Simulation summary

Crystal & Space group & System & Method & Maximum host-atom displacement Δr$_{max}$ [Å] \\
\hline
La$_2$RhBi$_4$ & No. 115 & neutral bismuth vacancy (V$_{Bi}$) (site 3 of 3), 28-atom supercell & r²SCAN & 0.260 \\
Sn3Ge8C3 & Cm & neutral Ge interstitial, 42-atom cell & GGA-PBEsol & 1.857 \\